## amorphous indium zinc oxide with an atomic In:Zn ratio of 1:1, O atom (neighbours In at 2.03 Å (which has 5 O), In at 2.07 Å (6 O), In at 2.14 Å (6 O); 3.11 Å from the defect) at an O vacancy with one H 4.2 Å away (charge +1; as H on metal; the missing O was bonded to 3 In and 1 Zn; the metals nearest to the vacant site are In at 2.0 Å, In at 2.3 Å, In at 2.5 Å, Zn at 2.6 Å and Zn at 2.6 Å)
HSE06 on r²SCAN geometries results
remark: such values missed their lab check; a learned potential made the glass
quadrupole coupling C_Q of ¹⁷O: 5.63 MHz
field-gradient asymmetry η: 0.53

## CH2C* → CH2* + C* on Co/Si-terminated CoSi2(110)
optB88-vdW//rev-vdW-DF2 results
remark: the same calculation in rev-vdW-DF2 missed its lab check
activation barrier from the adsorbed reactant: 1.55 eV

## a-InGaZnO4 surface at a coverage of 6.9 OH/nm², band of the bend of OH bonded to two Zn (the lower in wavenumber of 2 such; one mode per cell) at the reacting site before the step O-AlCl2* + H2O → O-AlCl(OH)* + HCl (earlier: AlCl3 monomer binds at O-H and loses Cl as HCl), in-plane cell area of 1.2 nm²
DFT (PBEsol) results
remark: not checked against measurements; one small patch, and a learned potential made the glass
infrared intensity (per cell, field normal to the surface): 0.3 km/mol

## 4H-SiC, F interstitial (F_i), 4H polytype, charge state +1
hybrid DFT (HSE06) results
distance from F to C (the nearest C): 1.46 Å
distance from F to Si (the nearest Si): 1.69 Å
distance from F to C (the 2nd nearest C): 2.30 Å
distance from F to Si (the 2nd to 3rd nearest Si): 2.41 Å

## Ni2Al3 (space group P-3m1), isolated [10-10] nanowire with a diameter of 0.47 nm, made, modeled as a periodic Al5Ni4 cell of 9 atoms
PBEsol on rescaled r²SCAN geometries results
remark: partly reconstructed from the ideal cut; functionals differ widely on its moments; its moments gain little, and may vanish with more k-points
density of states at the Fermi level: 0.784 states/(eV atom)

## RhAl (space group Pm-3m), Ir dopant on a Rh site (IrRh), chemical-potential range limited by precipitation of the pure elements or by vacancies forming spontaneously, without other compounds as competing phases
PBEsol on r²SCAN geometries results
remark: not checked against measurements
solution energy (Rh-rich, Ir from bulk Ir): 0.31 eV
solution energy (Al-rich, Ir from bulk Ir): -1.63 eV

## MgZn7Se8 (space group F-43m), Au on Mg's site, an ordered alloy
hybrid DFT (HSE06) results
highest stable charge: 1 e
lowest stable charge: -1 e

## Ar segregated at the Σ7 (21-30)[0001] symmetric tilt grain boundary in hcp Ru, one impurity atom per 0.61 nm²
RPBE results
remark: the same calculation in r2SCAN missed its lab check
segregation energy from a substitutional site in bulk Ru (negative if bound) (most stable site): -3.00 eV